Calculated properties

a-Ge–Te–Se (25 at.% Ge, 35 at.% Te and 40 at.% Se) / r²SCAN+rVV10 (remark: a learned potential made the glass) / density: 4.785 g/cm³ / Young's modulus: 17.4 GPa / mean coordination: 2.52 / mean bond length: 2.509 Å / formation energy: -0.0802 eV/atom
a-TaZrYHfOx (Ta:Zr:Y:Hf = 32:31:19:18) / r²SCAN+rVV10 (remark: a learned potential made the glass) / density: 7.081 g/cm³ / Young's modulus: 126 GPa / mean coordination of the cations: 6.35 / mean bond length: 2.122 Å / formation energy: -3.51 eV/atom